Simulation summary

When CuAl3P2Se2 (space group #115) is calculated with r²SCAN, the lowest optical phonon at the zone centre (negative if imaginary) is 64.77 cm⁻¹.
When Na3PSe3S (space group R3m) is calculated with PBEsol, the lowest optical phonon at the zone centre (negative if imaginary) is 63.95 cm⁻¹.
We ran PBEsol on Ca2LaTaO6 (space group #148) (at 5 gigapascals) and found that its lowest optical phonon at the zone centre (negative if imaginary) is 108.4 cm⁻¹, its mean electronic relative permittivity is 4.468, its long-wavelength refractive index (mean over directions) is 2.114 and its birefringence (extraordinary less ordinary index) is -0.018.
When Ag2PS4 (space group #121) is calculated with PBEsol, the lowest optical phonon at the zone centre (negative if imaginary) is 32.38 cm⁻¹.
When ZrMoN2 (space group #59) is calculated with PBEsol, the lowest optical phonon at the zone centre (negative if imaginary) is -189.0 cm⁻¹.
When SrZn2P4 (space group #139) is calculated with PBEsol, the lowest optical phonon at the zone centre (negative if imaginary) is -51.51 cm⁻¹.
When TiCu2Al (space group #225) (under uniaxial strain of +3% in the [110] direction, other dimensions fixed) is calculated with EAM (force field), the lowest optical phonon at the zone centre (negative if imaginary) is 136.6 cm⁻¹.
When AgCuAl6 (space group #225) is calculated with PET-OMAD-S (machine-learned potential), the lowest optical phonon at the zone centre (negative if imaginary) is 74.63 cm⁻¹.
When AlGa2NAs2 (space group #44) (under uniaxial strain of +2.25% in the [100] direction, other dimensions fixed) is calculated with SevenNet-l3i5 (machine-learned potential), the lowest optical phonon at the zone centre (negative if imaginary) is 69.89 cm⁻¹.
When ScAsS2 (space group #15) is calculated with SevenNet-0 (machine-learned potential) (remark: doubtful: it relaxed to a cell whose proportions differ from the given one's by over 8%), the lowest optical phonon at the zone centre (negative if imaginary) is -199.1 cm⁻¹.
We ran HSE06 on CuGeP2 (space group #122) and found that its lowest optical phonon at the zone centre (negative if imaginary) is 98.50 cm⁻¹.
When CaSrSTe (space group R3m) is calculated with PBEsol, the lowest optical phonon at the zone centre (negative if imaginary) is 105.5 cm⁻¹, the mean electronic relative permittivity is 5.991, the long-wavelength refractive index (mean over directions) is 2.448 and the birefringence (extraordinary less ordinary index) is -0.035.